Calculated properties

## 4H-SiC, manganese interstitial defect (Mnᵢ), in the lowest form on its migration path
HSE results
remark: not checked against measurements
defect relaxation volume in charge state +2 at E_F = E_VBM: 12.7 Å^3
relaxation volume at charge +2, Fermi level at the bottom of the conduction band: 13.4 Å^3

## monoclinic HfO₂ (P2₁/c, no. 14), magnesium–nitrogen complex (Mg(Hf)–N(O)), in its lowest form at each charge
HSE results
remark: not checked against measurements
relaxation volume in charge state 0: 0.6 Å^3